First-principles data

| crystal | space group | theory | remark | energy of mixing from Cd2GeSiP4 and Cd2GeSiAs4 in the I-4 structure [meV/atom] |
|---|---|---|---|---|
| As2Cd2GeP2Si | C2 | DFT-HSE06 | doubtful: it includes the strain energy of another functional's geometry | 6.281 |